Task: estimate the GFN1-xTB (tight binding) result for Ga₂AlAs₃ (P3m1) (biaxial ε_∥ = -2.25%, (0001) plane).
Answer: strain energy 9.402 meV/atom and average in-plane stress (tensile positive) -3.045 GPa

Q: What does PET-OMat-S (machine-learned potential) give for AlB2-type NbB2 (P6/mmm) (+1.5% uniaxial strain along [1-100], other dimensions held)?
A: The strain energy is 3.433 meV/atom and the uniaxial stress σ (positive in tension) is 7.868 GPa.